- tetragonal LiRaPo$_2$ (P4/nmm): r²SCAN+rVV10 mean Bader charge on lithium atoms 0.87 e, mean Bader charge on radium atoms 1.37 e, mean Bader charge on polonium atoms -1.12 e
- cubic V$_6$PtIn (Pm$\bar{3}$): DFT (r2SCAN) optical absorption per unit volume of a small spherical particle in water between 400 and 700 nm 11 μm²/μm³, optical absorption per unit volume of a small spherical particle in water between 700 and 1350 nm 3.2 μm²/μm³
- monoclinic TiTa$_2$Nb$_2$ (C2/m): DFT (r2SCAN) C11 225 GPa, C12 144 GPa, C13 150 GPa, C22 228 GPa, C23 138 GPa, C33 221 GPa
- TaNb9 (P4/mmm): DFT (r2SCAN) optical reflectivity R at 450 nm 57 %, optical reflectivity R at 550 nm 52 %, optical reflectivity R at 633 nm 53 %, optical reflectivity R at 650 nm 54 %
- Ca2Pt4AuGe3 (P-4m2): DFT (r2SCAN) Ca-3d N(E$_F$) per eV per Ca atom 0.28, Pt-5d N(E$_F$) per eV per Pt atom 0.48, Au-5d N(E$_F$) per eV per Au atom 0.12, Ge-4s N(E$_F$) per eV per Ge atom 0.049, Ge-4p N(E$_F$) per eV per Ge atom 0.55
- cubic Li$_4$FeH$_6$ (Im$\bar{3}$m): DFT (r2SCAN) electric field gradient V$_{zz}$ at Li -0.37 ×10²¹ V/m², (V$_{xx}$ − V$_{yy}$)/V$_{zz}$ at the Li site 0.00, size of the Li NMR quadrupolar coupling C$_Q$ 0.356 MHz, highest-frequency Li NQR line 0.178 MHz, electric field gradient V$_{zz}$ at Fe 0.00 ×10²¹ V/m², electric field gradient V$_{zz}$ at H 0.78 ×10²¹ V/m²
- orthorhombic Ta$_3$RuN (Cmcm): DFT (r2SCAN) size of the N NMR quadrupolar coupling C$_Q$ 0.306 MHz, highest-frequency N NQR line 0.282 MHz
- monoclinic KAuZrTe$_3$ (P2$_1$/m): r²SCAN+rVV10 computed electronic band gap 0.10 eV